crystal & space group & theory & result \\
\hline
hexagonal delafossite ScCuO2 & - & DFT (r2SCAN) & D_calc 4.56 g/cm3 \\
Ni4ScH5 & I4/m & DFT (r2SCAN) & atomic volume 7 Å^3/atom \\